First-principles data

Calculations on As4S3 in No. 160 with an optimally tuned hybrid (PBE-based) yield a tuned short-range exact-exchange admixture of 29.3 % and a mean-square spread of the Wannier orbital chosen for optimal tuning of 4.23 Å². Calculations on Al2AsP in P-4m2 with an optimally tuned hybrid (PBE-based) yield a tuned short-range exact-exchange admixture of 31.4 % and a mean-square spread of the Wannier orbital chosen for optimal tuning of 2.90 Å².